Calculated properties

According to r2SCAN-D4/SMD//B3LYP-D4, the cleavage of the Si-C bond of SiF3-CH2NH2 by water in aqueous solution, with SiF3-CH2NH2 as a cluster model of a low-k film as made or after a plasma (pure water, 3 explicit water molecules added, via the associative pathway) (remark: this method missed its lab check; the change with temperature is unreliable) has a log10 of the per-bond transition state theory rate in s⁻¹ at 80 °C in pure H2O of -5.6 and a log10 of the per-bond transition state theory rate in s⁻¹ at 160 °C in pure H2O of -2.3.
At the LC-ωPBE-D3(BJ)/SMD//B3LYP-D4 level, the aqueous cleavage of the Sc-O bond of ScF2(H2O)-OSc(OH)2(H2O) (a cluster model of Sc2O3) by F⁻ (3 further explicit waters, etchant at 1 mol/L, a path on which the metal first binds the new group) (remark: this method missed its lab check; the metal has fewer neighbors than in many solids, so may react far more easily than its film; the metal may hold too few waters; ωB97M-V's barriers on metals are below measured ones; forms with a further bridge, which can be much lower, were left out) shows a log10(k_Eyring/s⁻¹) per bond at 25 °C with 1 mol/L etchant of 4.4.
According to ωB97M-V/C-PCM//B3LYP-D4, Si-Cl bond cleavage in Si(SiH3)3-Cl (cluster model of halogen-etched Si) by aqueous HF2⁻ (extra explicit waters: 3, etchant: 1 M, mechanism: associative) (remark: this method missed its lab check; the change with temperature is unreliable) has a log10(k_Eyring/s⁻¹) per bond at 80 °C with 1 mol/L etchant of 7.9.
According to LC-ωPBE-D3(BJ)/SMD//B3LYP-D4, the aqueous-phase reaction Si(OH)3-Si(SiH3)2GeH3 + HF2⁻ (Si–Si cleavage, SiGe cluster model) (extra explicit waters: 3, etchant: 1 M, mechanism: associative) (remark: this method missed its lab check; the change with temperature is unreliable) has a log10(k_Eyring/s⁻¹) per bond at 80 °C with 1 mol/L etchant of 3.9.
At the PBE0-D3(BJ)/SMD//B3LYP-D4 level, the cleavage of the Si–O bond by aqueous NH2O⁻ in the Si(OSiH3)3-OH cluster model of SiO2 (extra explicit waters: 3, etchant: 1 M, mechanism: associative) (remark: this method missed its lab check; the change with temperature is unreliable) shows a log10(k_Eyring/s⁻¹) per bond at 80 °C with 1 mol/L etchant of -2.0.
At the PBE0-D3(BJ)/SMD//B3LYP-D4 level, Ge-Ge bond oxidation by ClO⁻ in water (Ge cluster model Ge(GeH3)2(OH)-GeH3) (3 additional explicit water molecules, 1 M etchant, single-step oxidation) (remark: this method missed its lab check; the change with temperature is unreliable; only the oxidant's O transfer was searched, and its Cl transfer may be much faster; ωB97M-V's barriers for Ge and SiGe are far above those from measured etch rates) shows a log10(k_Eyring/s⁻¹) per bond at 80 °C with 1 mol/L etchant of -0.8.
According to LC-ωPBE-D3(BJ)/SMD//B3LYP-D4, the reaction of H3PO4 with Si(OH)3–OSi(OH)3 (model compound for SiO2) that cleaves the Si–O linkage in aqueous solution (extra explicit waters: 4, etchant: 1 M, mechanism: associative) (remark: this method missed its lab check; the change with temperature is unreliable) has a log10(k_Eyring/s⁻¹) per bond at 80 °C with 1 mol/L etchant of 0.8 and a log10(k_Eyring/s⁻¹) per bond at 160 °C with 1 mol/L etchant of 0.8.
At the LC-ωPBE-D3(BJ)/SMD//B3LYP-D4 level, the aqueous cleavage of the Si-O bond of SiF3-OGa(OH)2(H2O) (a cluster model of a silicate of Ga) by OH⁻ (3 further explicit waters, etchant at 1 mol/L, associative path) (remark: this method missed its lab check; the change with temperature is unreliable; the vibrations don't confirm a saddle; the metal has fewer neighbors than in many solids, so may react far more easily than its film; the metal may hold too few waters; forms with a further bridge, which can be much lower, were left out) shows a log10(k_Eyring/s⁻¹) per bond at 80 °C with 1 mol/L etchant of 7.7.